Within r2SCAN meta-GGA, LaMg2N2 (P-3m1) is found to have a spectral reflectance R(λ) at 450 nm of 23 %, a spectral reflectance R(λ) at 550 nm of 15 %, a spectral reflectance R(λ) at 633 nm of 24 % and a spectral reflectance R(λ) at 650 nm of 29 %.
Within r2SCAN meta-GGA, Y3Ni2Ga4 (C2/m) is found to have a spectral reflectance R(λ) at 450 nm of 46 %, a spectral reflectance R(λ) at 550 nm of 49 %, a spectral reflectance R(λ) at 633 nm of 55 % and a spectral reflectance R(λ) at 650 nm of 56 %.
Y2CoGa8 (P4/mmm) was studied in r2SCAN meta-GGA, where its spectral reflectance R(λ) at 450 nm equals 62 %, its spectral reflectance R(λ) at 550 nm equals 63 %, its spectral reflectance R(λ) at 633 nm equals 65 % and its spectral reflectance R(λ) at 650 nm equals 64 %.
Within r2SCAN meta-GGA, Ta3AuN (Cmcm) is found to have a spectral reflectance R(λ) at 450 nm of 51 %, a spectral reflectance R(λ) at 550 nm of 51 %, a spectral reflectance R(λ) at 633 nm of 53 % and a spectral reflectance R(λ) at 650 nm of 53 %.
Sc4Ir3Pt (P4/mmm) was studied in r2SCAN meta-GGA, where its spectral reflectance R(λ) at 450 nm equals 30 %, its spectral reflectance R(λ) at 550 nm equals 51 %, its spectral reflectance R(λ) at 633 nm equals 65 % and its spectral reflectance R(λ) at 650 nm equals 67 %.
Within r2SCAN meta-GGA, ordered SrMg0.5Zn1.5 (Imm2) is found to have a spectral reflectance R(λ) at 450 nm of 62 %, a spectral reflectance R(λ) at 550 nm of 69 %, a spectral reflectance R(λ) at 633 nm of 72 % and a spectral reflectance R(λ) at 650 nm of 72 %.
Within r2SCAN meta-GGA, Sr2PdZn6 (P-3m1) is found to have a spectral reflectance R(λ) at 450 nm of 67 %, a spectral reflectance R(λ) at 550 nm of 76 %, a spectral reflectance R(λ) at 633 nm of 75 % and a spectral reflectance R(λ) at 650 nm of 75 %.
Within r2SCAN meta-GGA, Mg3Ni2Rh (P-3m1) is found to have a spectral reflectance R(λ) at 450 nm of 48 %, a spectral reflectance R(λ) at 550 nm of 57 %, a spectral reflectance R(λ) at 633 nm of 67 % and a spectral reflectance R(λ) at 650 nm of 68 %.